formula  space group  system  functional  result
CaCu4P2 (calcium copper phosphide)  #136  (001) surface, slab thickness = 7.5 Å  DFT-PBEsol  surface formation energy 1.24 J/m^2
Ti3MoCo2 intermetallic  #123  (101) surface, slab thickness = 8.6 Å  DFT-r2SCAN  surface formation energy 2.69 J/m^2
Ti2Ga5  P4/mbm  -  DFT-PBEsol  average DOS within approximately ±0.4 eV of the Fermi level 0.551 states/eV per atom
Ba3SiI2  #70  -  DFT-HSE06  calculated direct band gap 0.660 eV